{"compound": "tetragonal DyAgAu₄", "space_group": "I4̄m2", "method": "HSE06", "electronic density of states near the Fermi level (within about 0.4 eV) [states/eV per atom]": 0.693, "near-EF spin polarization [%]": -44.96, "max. atomic spin moment ms [Bohr magnetons]": 4.421}
{"compound": "orthorhombic TaCoSi", "space_group": "Pnma", "system": "point defect Ge(Si), on 1 of 8 sublattice sites", "method": "r²SCAN", "electronic density of states near the Fermi level (within about 0.4 eV) [states/eV per atom]": 0.402}
{"compound": "monoclinic Ga₆PSb₅", "space_group": "Pm", "system": "point defect Ge(Ga) (site 2 of 6), on 1 of 12 sublattice sites", "method": "GAM", "electronic density of states near the Fermi level (within about 0.4 eV) [states/eV per atom]": 0.107}
{"compound": "tetragonal La₁₂AgAl₃", "space_group": "P4/mmm", "method": "HISS", "electronic density of states near the Fermi level (within about 0.4 eV) [states/eV per atom]": 0.976}